Computed values

1. rhombohedral GaAlO3 (R32): GGA-PBEsol Voigt–Reuss–Hill shear modulus 119.6 GPa, Hill Young's modulus E_H 306.1 GPa, stiffness matrix element C11 421.3 GPa, stiffness matrix element C12 170.5 GPa, stiffness matrix element C13 126.6 GPa, stiffness matrix element C33 399.2 GPa
2. In6P4SbAs (Cm): PET-MAD-S 1.6+D3(BJ) (machine-learned potential) Voigt–Reuss–Hill shear modulus 26.89 GPa, Hill Young's modulus E_H 70.33 GPa, highest Γ-point phonon frequency of the simulation cell 328.7 1/cm, In3P2As–In3P2Sb mixing energy (Imm2 endmembers as reference) 4.044 meV atom⁻¹, ν_VRH 0.307, Vickers hardness (empirical model) 4.061 GPa
3. Sn4Si3Ge5 (Cm): PET-MAD-S 1.6 (machine-learned potential) Voigt–Reuss–Hill shear modulus 31.53 GPa, Hill Young's modulus E_H 80.07 GPa, highest Γ-point phonon frequency of the simulation cell 377.7 1/cm, SnSi2–SnGe2 mixing energy (Cm endmembers as reference) 1.301 meV atom⁻¹, ν_VRH 0.270, Vickers hardness (empirical model) 4.761 GPa
4. monoclinic Pd3Ni5 (Pm): PET-OMat-S (machine-learned potential) Voigt–Reuss–Hill shear modulus 54.77 GPa, Hill Young's modulus E_H 149.3 GPa, ν_VRH 0.363
5. rhombohedral ordered Ge1.5SnSi0.5N4 (R-3m): PET-OMAD-S (machine-learned potential) Voigt–Reuss–Hill shear modulus 138.8 GPa, Hill Young's modulus E_H 342.4 GPa, stiffness matrix element C11 452.7 GPa, stiffness matrix element C12 140.4 GPa, stiffness matrix element C13 56.98 GPa, stiffness matrix element C33 512.7 GPa
6. orthorhombic WCr2Si6 (C222): PET-OMat-S (machine-learned potential) Voigt–Reuss–Hill shear modulus 132.7 GPa, Hill Young's modulus E_H 328.9 GPa, ν_VRH 0.239, polycrystalline longitudinal elastic wave velocity v_l 7.598 km/s, isotropic aggregate V_S 4.447 km/s, Debye temperature from elastic constants 631.8 K
7. rhombohedral LiMgOs2O6 (R32): MACE-MPA-0 (machine-learned potential) Voigt–Reuss–Hill shear modulus 54.63 GPa, Hill Young's modulus E_H 148.0 GPa, highest Γ-point phonon frequency of the simulation cell 640.9 1/cm, ν_VRH 0.354, polycrystalline longitudinal elastic wave velocity v_l 5.464 km/s, isotropic aggregate V_S 2.594 km/s
8. orthorhombic ordered In0.625Ga0.125Al0.25P0.75Sb0.25 (Fmm2): PET-OMat-S (machine-learned potential) Voigt–Reuss–Hill shear modulus 29.83 GPa, Hill Young's modulus E_H 76.37 GPa, highest Γ-point phonon frequency of the simulation cell 381.2 1/cm, Ga3AlP3Sb–In3AlP3Sb mixing energy (Pmm2 endmembers as reference) 1.435 meV atom⁻¹, ν_VRH 0.280, Vickers hardness (empirical model) 4.504 GPa
9. CoNiAl (P3m1): MACE-MPA-0 (machine-learned potential) Voigt–Reuss–Hill shear modulus 68.88 GPa, Hill Young's modulus E_H 180.3 GPa, stiffness matrix element C11 253.9 GPa, stiffness matrix element C12 108.2 GPa, stiffness matrix element C13 90.42 GPa, stiffness matrix element C33 333.8 GPa
10. rhombohedral CdSnSbBi (R3m): PET-MAD-S 1.6 (machine-learned potential) Voigt–Reuss–Hill shear modulus 13.01 GPa, Hill Young's modulus E_H 34.84 GPa, stiffness matrix element C11 66.21 GPa, stiffness matrix element C12 33.31 GPa, stiffness matrix element C13 20.14 GPa, stiffness matrix element C33 51.54 GPa
11. orthorhombic KMgZn3AsO3 (Amm2): SevenNet-0 (machine-learned potential) Voigt–Reuss–Hill shear modulus 23.21 GPa, Hill Young's modulus E_H 61.53 GPa, highest Γ-point phonon frequency of the simulation cell 552.3 1/cm
12. orthorhombic TiNbGe4 (F222): MACE-MPA-0 (machine-learned potential) Voigt–Reuss–Hill shear modulus 103.3 GPa, Hill Young's modulus E_H 254.0 GPa, ν_VRH 0.229, polycrystalline longitudinal elastic wave velocity v_l 6.327 km/s, isotropic aggregate V_S 3.750 km/s, Debye temperature from elastic constants 488.2 K